DFT results

Compound	Space group	System	Functional	Remark	Density of states within about 0.4 eV of the Fermi level [states/eV per atom]
IrPt3Si4	Pm	In substituting for Si (site 4 of 4), 1 in 16	DFT (r2SCAN)	-	0.215
NbW2MoSe8	Pmm2	neutral Mo-on-W antisite defect (MoW) (site 1 of 2), supercell size: 24 atoms	rSCAN	doubtful	0.258